adsorbed AlH₂ → adsorbed AlH + adsorbed H on η2-CuAl(001) with Al/Cu termination, lattice axes labelled so that b < c < a | RPBE//rev-vdW-DF2 (remark: this method puts whole depositions too far uphill) | reaction energy (each species adsorbed separately): 0.02 eV
Ga₃AlP₄ (P4̄3m), Rh-on-Al substitution (RhAl), alloy with an ordered atomic arrangement | DD-RSH-CAM | distance from the Rh atom to its nearest neighbour, P (charge +2): 2.25 Å | displacement of the Rh atom from the lattice site (charge +2): 0.02 Å | distance from the Rh atom to its nearest neighbour, P (charge +1): 2.27 Å | displacement of the Rh atom from the lattice site (charge +1): 0.10 Å | distance from the Rh atom to its nearest neighbour, P (charge -1): 2.34 Å | displacement of the Rh atom from the lattice site (charge -1): 0.00 Å
non-crystalline In-Zn oxide of metal composition In:Zn = 1:2, In atom (bonded to 5 O; 3.90 Å from the defect) at an O vacancy holding two H (charge +2; as one H on metal and a hydroxyl; the missing O was bonded to 2 In and 1 Zn; nearest metals Zn at 1.9 Å, In at 2.0 Å, In at 2.0 Å, In at 3.2 Å and Zn at 3.9 Å) | DFT-r2SCAN (remark: not checked against measurements; a learned potential made the glass; without the cell's charged background, about 0.2 eV higher per unit of positive charge; with the core hole its sign may differ) | initial-state In 1s binding-energy shift (relative to its element's mean in the defect-free film): 0.29 eV | initial-state In 1s binding-energy shift (relative to the same atom without the defect): 0.08 eV
clean W(110) surface, C atom (in C6H18N3Ti; bonded to 3 H and N; one of 6 alike) of the adsorbed product of the step Ti(NMe2)4 → Ti(NMe2)3* + NMe2*, surface coverage 0.88 nm⁻² | RPBE ΔSCF on r²SCAN+rVV10 geometries (remark: not checked against measurements; the product may have lower forms) | core-level C 1s binding-energy shift (relative to C bonded to 3 H and N in gaseous Ti(NMe2)4, a mean over 8 such atoms, after adding the adsorbate-free surface's work function): -0.81 eV
amorphous multicomponent oxide with In, Ga and Zn cations in a mole ratio of 3:1:2, O atom (bonded to 3 In and 1 Ga; 3.86 Å from the defect) at an O vacancy (charge 0; the missing O was bonded to 1 In and 2 Zn; nearest metals Zn at 1.7 Å, Zn at 1.8 Å, In at 1.8 Å, In at 3.2 Å and Ga at 3.5 Å) | DFT-r2SCAN (remark: such values missed their lab check; a learned potential made the glass) | quadrupole coupling C_Q of ¹⁷O: -2.49 MHz | field-gradient asymmetry η: 0.77
Mn-doped layered hexagonal ZnO (25% of cation sites, layers held flat), cell and ions relaxed to zero stress, single Zn₃₆Mn₁₂O₄₈ SQS cell | DFT (LDA) (remark: not checked against measurements) | lattice constant a: 3.420 Å | lattice constant c: 4.391 Å
atomic Cl adsorbed on Co/Si-terminated CoSi(100) precovered with 1.9 (Cp) per nm², 1.56 nm² cell | RPBE//rev-vdW-DF2 (remark: the same calculation in rev-vdW-DF2 missed its lab check on clean surfaces) | adsorption energy (negative if bound): -2.98 eV
1L CdCl₂ on 1L GaSe with parallel alignment and AbbA-CaB stacking order, stacking notation starts at the bottom, capitals mark anions, common in-plane lattice imposed on the layers | DFT (LDA) (remark: not checked against measurements) | computed band gap: 1.79 eV